Within r²SCAN, a substitutional Bi impurity at the Co site in D019 MoCo3 (site fraction 1/18) (remark: doubtful) is found to have a mean density of states in a window of roughly ±0.4 eV centred on EF of 0.812 states/eV per atom, a degree of spin polarisation around EF of 8.74 %, a total spin moment ms of the cell of 10.27 Bohr magnetons and a largest local magnetic moment (spin contribution) of 1.185 Bohr magnetons.

A neutral H interstitial in Pd14AuBi (space group P4/mmm) (32-site supercell) was studied in r²SCAN, where its mean density of states in a window of roughly ±0.4 eV centred on EF equals 1.235 states/eV per atom.

A substitutional Cd impurity at the Ga site in CaRh2GaGe (space group I4mm) (site fraction 1/5) was studied in HSE06, where its mean density of states in a window of roughly ±0.4 eV centred on EF equals 0.333 states/eV per atom.

A neutral Sb-on-P antisite in In3PSb2 (space group P-3m1) (24-atom cell) was studied in GGA-PBEsol, where its mean density of states in a window of roughly ±0.4 eV centred on EF equals 0.478 states/eV per atom.

A substitutional Li impurity at the Cu site (site 5 of 6) in CoCu6Al3 (space group P3m1) (16.7% Li-doped) was studied in LDA, where its mean density of states in a window of roughly ±0.4 eV centred on EF equals 0.454 states/eV per atom, its degree of spin polarisation around EF equals -28.43 %, its total spin moment ms of the cell equals 1.097 Bohr magnetons and its largest local magnetic moment (spin contribution) equals 1.097 Bohr magnetons.

A substitutional S impurity at the N site in HfTi3C2N2 (space group R-3m) (site fraction 1/8) was studied in GGA-PBEsol, where its mean density of states in a window of roughly ±0.4 eV centred on EF equals 0.321 states/eV per atom.

Within mBEEF, a neutral Ga-on-Mg antisite in Sr3Mg2Au4Ga2 (space group P-3m1) (33-site supercell) is found to have a mean density of states in a window of roughly ±0.4 eV centred on EF of 0.515 states/eV per atom.

Ni2In5Au3Ag2 (space group Imm2) was studied in optPBE-vdW, where its mean density of states in a window of roughly ±0.4 eV centred on EF equals 0.400 states/eV per atom.

A neutral Nb monovacancy (13-fold site) in Nb6FeSn2 (space group P31m) (27-site supercell) was studied in r²SCAN, where its mean density of states in a window of roughly ±0.4 eV centred on EF equals 0.729 states/eV per atom.

Within HSE06, a neutral In vacancy in LaRhIn (space group P31m) (27-atom cell) is found to have a mean density of states in a window of roughly ±0.4 eV centred on EF of 0.591 states/eV per atom.

Within r²SCAN, a substitutional Bi impurity at the Sb site in anti-Th3P4-type Y4Sb3 (site fraction 1/12) is found to have a mean density of states in a window of roughly ±0.4 eV centred on EF of 0.881 states/eV per atom.

Mn2FeGe3 (space group Cmmm) was studied in GGA-PBEsol, where its mean density of states in a window of roughly ±0.4 eV centred on EF equals 0.552 states/eV per atom, its degree of spin polarisation around EF equals -21.09 % and its largest local magnetic moment (spin contribution) equals 1.928 Bohr magnetons.

MoAl5 (space group C2/c) was studied in HISS+SOC, where its mean density of states in a window of roughly ±0.4 eV centred on EF equals 0.209 states/eV per atom.

A substitutional Cu impurity at the Sc site in B1 scandium monosulfide (site fraction 1/16) was studied in LDA, where its mean density of states in a window of roughly ±0.4 eV centred on EF equals 0.508 states/eV per atom.

Within r²SCAN+SOC, HfTa2WC4 (space group Cm) is found to have a mean density of states in a window of roughly ±0.4 eV centred on EF of 0.306 states/eV per atom.

Within r²SCAN, a neutral La-on-Tl antisite (next to 8 La and 2 Tl) in La5Tl3 (space group C2/c) (32-site supercell) is found to have a mean density of states in a window of roughly ±0.4 eV centred on EF of 1.010 states/eV per atom.